Calculated properties

formula  system  theory  remark  result
amorphous phase of SiO₂  one Cl2 molecule  transition-state theory on r²SCAN on r²SCAN+rVV10 geometries  not checked against measurements; a learned potential made the glass; uncertain by an order of magnitude or more; a real film may be far more permeable  lg P at 200 °C (permeability P in mol/(m·s·Pa), dilute permeant, median over 5 cells) -34.9; lg P at 400 °C (permeability P in mol/(m·s·Pa), dilute permeant, median over 5 cells) -29.4; lg P at 900 °C (permeability P in mol/(m·s·Pa), dilute permeant, median over 5 cells) -23.6
one H substituting for O in amorphous In-Ga-Zn oxide (In:Ga:Zn = 3:1:1)  -  DD-PBE0  a learned potential made the glass; not checked against measurements; leaves out sites that trap nothing; some of its traps are shallow in r2SCAN, and may ionise in a larger cell  σ[ε(+1/-1)], site-to-site 0.34 eV; standard deviation of the (+1/-1) charge transition level over sites, after any downhill hop in each charge state 0.30 eV
amorphous Al2O3 with 7.2 OH per nm²  Si atom (bonded to N and 3 C) of intact adsorbed trimethyl(pyrrolidino)silane, coverage 0.90 per nm²  HSE06 ΔSCF on r²SCAN+rVV10 geometries  not checked against measurements; one small patch, and a learned potential made the glass; the surface is metastable, as it has a lower form; a bond of the surface opens  core-level Si 2p3/2 binding-energy shift (relative to Si bonded to N and 3 C in gaseous SiMe3(NC4H8)) 0.76 eV
GaN  nearest-neighbor Nᵢ–P_N pair, lowest-energy configuration for each charge state  r²SCAN  not checked against measurements  Ω_rel for q = +1 with EF at the valence-band maximum 18.8 Å^3; relaxation volume at charge +1, Fermi level at the bottom of the conduction band 24.5 Å^3; linear strain dependence of the formation energy under in-plane biaxial tension on (001), defect charge +1, Fermi level pinned at the valence band edge -456 meV/%; strain derivative of the defect formation energy for uniaxial stress along [100] (tensile strain positive), charge state +1, EF at the VBM, minimum over defect orientations -206 meV/%; formation energy change per unit tensile strain under [100] uniaxial stress, highest value over orientations, q = +1, EF at the valence band maximum -84 meV/%
interstitial oxygen in low-density amorphous InGaZnO₄ (5.24 g/cm³)  at a site where it rests at charge 0 as a peroxide ion, with O bonded to Ga at 1.91 Å, Ga at 1.95 Å, and O bonded to In at 2.17 Å  HISS  a learned potential made the glass; not checked against measurements, and a related check on crystals missed; a single hole may be bound too weakly; one site in one model; a lower form of another sort isn't counted  correlation energy U -0.55 eV
gas-phase dissociative electron attachment e⁻ + AsH2Et → AsH2⁻ + C2H5  -  ωB97M-V//ωB97X-D3(BJ)  not checked against measurements  minimum energy thermochemically required for the reaction at 0 K 1.36 eV
gas-phase abstraction Ru(C6H6)(chd) + Cl → Ru(cyclo[CH2CHCHCHCHCH])(C6H6) + HCl  chd: 1,3-cyclohexadiene  PW6B95-D3(BJ)//ωB97X-D3(BJ)  the same calculation in ωB97M-V missed its lab check on transition metals' reaction enthalpies  ΔH_rxn at 298 K -82.1 kJ mol⁻¹
TiO₂ (anatase, 8 f.u.) with La on 1 of the Ti sites and Cl on 1 of the O sites  most stable of the configurations considered, cell and ions relaxed without stress, Cm (No. 8), a ≤ b along the ideal anatase axes  r²SCAN+rVV10  not checked against measurements; the anatase cell is partly reconstructed; its symmetry isn't settled  lattice parameter a 3.740 Å; cell parameter along the b axis 4.216 Å; unit-cell dimension c 9.897 Å; V/f.u. 38.91 Å^3; largest deviation of α, β or γ from 90° 4.2 degrees